Simulation summary

Task: estimate the DFT-LDA result for a sheet of Mg2MnCl6.
Answer: ionization energy 6.52 eV

Q: What does DFT (PBEsol) give for a H_O center (site 7 of 7) in Mo2O9Zn3 (P2_1/m) (site fraction 1/18)?
A: The net spin moment of the cell is 1 μB.

Task: estimate the HSE06 hybrid DFT result for a Co_Zr⁰ center in AuCo2Zr2 (P4/mbm) (calculated in a cell of 30 atoms).
Answer: spin polarisation near the Fermi level 18.81 % and largest spin moment on one atom 2.266 μB

Q: What does r2SCAN meta-GGA give for Ge2SiSn (P-4m2)?
A: The lattice constant a is 4.117 Å and the lattice constant c is 17.58 Å.

Q: What does HSE06 hybrid DFT give for the (001) surface of CdF4Rb2 (I4/mmm) (20.7 Å slab)?
A: The ionization energy is 7.02 eV.

Q: What does DFT (PBEsol) give for the (100) surface of C2Hf2N3Nb3 (C2/m) (9.2 Å slab)?
A: The surface energy is 3.85 J/m2.

Q: What does DFT-LDA give for a neutral Ti vacancy in TiV4Mo3 (P4/mmm) (32-atom cell)?
A: The density of states within about 0.4 eV of the Fermi level is 1.231 states/eV per atom.

Task: estimate the PBEsol+DMFT result for FeMn3P2 (Pmc2_1).
Answer: largest lasting moment of a d shell in the paramagnet 1.989 μB and largest instantaneous moment of a d shell 2.649 μB

Task: estimate the MS-PBEl result for a neutral N vacancy (next to 4 Mo and 2 Ti) in Ti2Mo2N3 (I4/mmm) (35-atom cell).
Answer: density of states within about 0.4 eV of the Fermi level 0.460 states/eV per atom

Task: estimate the LDA+U result for an O_i⁰ center in CNiO5 (P1) (calculated in a cell of 35 atoms).
Answer: largest spin moment on one atom 1.674 μB

Q: What does DFT (PBEsol) give for the (10-11) surface of SnBr2 (P63/m) (8.1 Å film)?
A: The electron affinity is 3.48 eV.

Task: estimate the TM result for a neutral Pt vacancy (site 4 of 4) in YSc2Pt9 (P4/mmm) (24-atom cell, from the pure elements) (remark: doubtful: it includes the strain energy of another functional's geometry).
Answer: formation energy 2.04 eV

Task: estimate the r2SCAN+rVV10 result for a Vac_Al⁰ center in Al2TiV (I4/mmm) (calculated in a cell of 36 atoms).
Answer: density of states within about 0.4 eV of the Fermi level 0.685 states/eV per atom

Q: What does HSE06 hybrid DFT give for the (110) surface of Rh4CuAl5 (P4/mmm) (8.4 Å film)?
A: The calculated band gap is 0.00 eV.

Task: estimate the BLYP result for the (10-10) surface of Sc3AgAl3Ge2 (P-62m) (17.5 Å film) (remark: doubtful: it includes the strain energy of another functional's geometry).
Answer: surface energy 0.66 J/m2

Task: estimate the r2SCAN meta-GGA result for the (110) surface of In2IrRh (Fm-3m) (6.8 Å slab).
Answer: work function 4.74 eV